We ran LAK on r²SCAN geometries on a Ga atom (bonded to 4 O at 1.80 to 1.90 Å) (the higher in coupling of 2 such) in amorphous Ga-Zn mixed oxide with a molar Ga-to-Zn ratio of 2:1 (pristine, quenched model 5) (remark: such values missed their lab check; a learned potential made the glass; the sign means little, as η is near 1) and found that its quadrupole coupling C_Q of ⁷¹Ga is 22.5 MHz. We ran LAK on r²SCAN geometries on a Ga atom (bonded to 4 O; to 5 O without the defect; 2.90 Å from the defect) at interstitial H (charge -1; as H on metal; nearest metals In at 1.7 Å, Ga at 2.3 Å, Ga at 2.7 Å, Ga at 2.9 Å and Ga at 3.0 Å) in amorphous In-Ga mixed oxide with a molar In-to-Ga ratio of 1:5 (remark: such values missed their lab check; a learned potential made the glass; usually not the lowest form at this charge; includes a lasting rearrangement of the glass) and found that its quadrupole coupling C_Q of ⁷¹Ga is -16.4 MHz. When a Ga atom (bonded to 5 O; 3.58 Å from the defect) at interstitial H (charge +1; as a hydroxyl; nearest metals Ga at 2.5 Å, Ga at 2.6 Å, Ga at 2.6 Å, Ga at 2.7 Å and Ga at 3.3 Å) in amorphous Ga-Zn oxide (Ga:Zn = 5:1) is calculated with HSE06 on r²SCAN geometries (remark: such values missed their lab check; a learned potential made the glass; includes a lasting rearrangement of the glass), the quadrupole coupling C_Q of ⁷¹Ga is 15.3 MHz. We ran LAK on r²SCAN geometries on a Ga atom (bonded to 5 O; 2.59 Å from the defect) at an O vacancy holding one H (charge -1; as H on metal; the missing O was bonded to 2 Ga; nearest metals Ga at 1.4 Å, Ga at 1.7 Å, Ga at 2.6 Å, In at 2.9 Å and In at 3.5 Å) in amorphous In-Ga mixed oxide with a molar In-to-Ga ratio of 1:2 (remark: such values missed their lab check; a learned potential made the glass; metals trap two of the electrons, and in HSE06 such forms are almost never as stable as charge +1) and found that its quadrupole coupling C_Q of ⁷¹Ga is 19.2 MHz. We ran r2SCAN on a Ga atom (bonded to 4 O; to 5 O without the defect; 2.57 Å from the defect) at interstitial H (charge +1; as a hydroxyl; nearest metals Ga at 2.6 Å, Zn at 2.6 Å, In at 2.7 Å, In at 2.7 Å and In at 2.7 Å) in amorphous InGaZnO_x (In/Ga/Zn molar ratio 2/3/1) (remark: such values missed their lab check; a learned potential made the glass; the structure isn't a minimum in HSE06; includes a lasting rearrangement of the glass) and found that its quadrupole coupling C_Q of ⁷¹Ga is 31.9 MHz and its field-gradient asymmetry η is 0.19. We ran LAK on r²SCAN geometries on a Ga atom (neighbours O at 1.84, 1.90, 1.93 and 1.95 Å; H at 1.69 Å; nearest metal Zn at 2.93 Å; 1.69 Å from the defect) at an O vacancy with one H 6.8 Å away (charge +1; as H on metal; the missing O was bonded to 2 In, 1 Ga and 1 Zn; the metals nearest to the vacant site are Zn at 1.9 Å, In at 1.9 Å, Ga at 2.3 Å, In at 2.5 Å and In at 3.4 Å) in amorphous In-Ga-Zn oxide (In:Ga:Zn = 3:2:1) (remark: such values missed their lab check; a learned potential made the glass; includes a lasting rearrangement of the glass) and found that its quadrupole coupling C_Q of ⁷¹Ga is -12.2 MHz and its field-gradient asymmetry η is 0.70. When a Ga atom (bonded to 4 O; 2.38 Å from the defect) at an O vacancy holding two H (charge +2; as one H on metal and a hydroxyl; the missing O was bonded to 3 Ga; nearest metals Ga at 1.9 Å, Ga at 2.3 Å, Ga at 2.5 Å, Ga at 2.7 Å and Ga at 2.9 Å) in Ga2O3 in the amorphous state is calculated with LAK on r²SCAN geometries (remark: such values missed their lab check; a learned potential made the glass), the quadrupole coupling C_Q of ⁷¹Ga is 26.9 MHz. When a Ga atom (bonded to 5 O; 2.36 Å from the defect) at an O vacancy with one H 4.1 Å away (charge -1; as H on metal; the missing O was bonded to 1 In and 2 Ga; the metals nearest to the vacant site are In at 1.6 Å, In at 1.6 Å, In at 2.9 Å, In at 3.2 Å and Ga at 3.5 Å) in amorphous In-Ga mixed oxide with a molar In-to-Ga ratio of 2:1 is calculated with HSE06 on r²SCAN geometries (remark: such values missed their lab check; a learned potential made the glass; metals trap two of the electrons, and in HSE06 such forms are almost never as stable as charge +1), the quadrupole coupling C_Q of ⁷¹Ga is 18.9 MHz. We ran HSE06 on r²SCAN geometries on a Ga atom (bonded to 4 O; 3.55 Å from the defect) at an O vacancy (charge 0; the missing O was bonded to 1 In and 2 Ga; nearest metals In at 1.5 Å, Ga at 1.8 Å, Ga at 2.5 Å, Ga at 3.0 Å and Ga at 3.6 Å) in amorphous In-Ga mixed oxide with a molar In-to-Ga ratio of 1:1 (remark: such values missed their lab check; a learned potential made the glass) and found that its quadrupole coupling C_Q of ⁷¹Ga is 15.3 MHz. We ran HSE06 on r²SCAN geometries on a Ga atom (bonded to 4 O; 3.60 Å from the defect) (the lower in coupling of 2 such) at an O vacancy holding one H (charge +1; as H on metal; the missing O was bonded to 1 Ga and 3 Zn; nearest metals Ga at 1.8 Å, Zn at 2.3 Å, Zn at 2.4 Å, Zn at 2.5 Å and Zn at 3.6 Å) in amorphous Ga-Zn mixed oxide with a molar Ga-to-Zn ratio of 1:2 (remark: such values missed their lab check; a learned potential made the glass; the sign means little, as η is near 1) and found that its quadrupole coupling C_Q of ⁷¹Ga is -10.1 MHz. We ran LAK on r²SCAN geometries on a Ga atom (bonded to 4 O; 2.98 Å from the defect) at an O vacancy (charge +2; the missing O was bonded to 3 Ga; nearest metals Ga at 1.6 Å, Ga at 2.3 Å, Ga at 3.0 Å, Ga at 3.2 Å and Ga at 3.3 Å) in amorphous InGaZnO_x (In/Ga/Zn molar ratio 1/4/1) (remark: such values missed their lab check; a learned potential made the glass; includes a lasting rearrangement of the glass) and found that its quadrupole coupling C_Q of ⁷¹Ga is 25.1 MHz. We ran r2SCAN on a Ga atom (bonded to 5 O; 3.46 Å from the defect) at an O vacancy (charge 0; the missing O was bonded to 2 Ga and 1 Zn; nearest metals Ga at 1.2 Å, Ga at 1.7 Å, Zn at 2.7 Å, Ga at 3.1 Å and Zn at 3.3 Å) in amorphous Ga-Zn mixed oxide with a molar Ga-to-Zn ratio of 1:1 (remark: such values missed their lab check; a learned potential made the glass) and found that its quadrupole coupling C_Q of ⁷¹Ga is 10.0 MHz and its field-gradient asymmetry η is 0.41.